DFT results

Crystal & Symmetry & Theory & n(Cr 3d) per atom summed over filled states & Occupied Cr 3d band center relative to the Fermi level [eV] & n(Pd 4d) per atom summed over filled states & Occupied Pd 4d band center relative to the Fermi level [eV] & n(Au 5d) per atom summed over filled states & Occupied Au 5d band center relative to the Fermi level [eV] \\
\hline
CrPd14Au & P4/mmm & r²SCAN & 4.7 & -1.96 & 9.3 & -2.54 & 9.7 & -4.22 \\